formula; case; functional; remark; N–H distance of the forming or breaking bond in the activated complex [Å]; O–H distance of the forming or breaking bond in the activated complex [Å]
amorphous HfO2 with 6.7 OH per nm²; "reaction Hf(NMe2)4 → HfC8H24N4(H)* (in which the surface's O-H bond parts, with what it took from the surface in brackets; Hf(NMe2)4 = tetrakis(dimethylamido)hafnium) at a full inhibitor layer of ethanol (bound by EtOH + OH* → C2H5O* + H2O; 5.9 per nm²), 1.19 nm² cell"; r2SCAN+rVV10; one patch of a glass that a learned potential made; 1.33; 1.25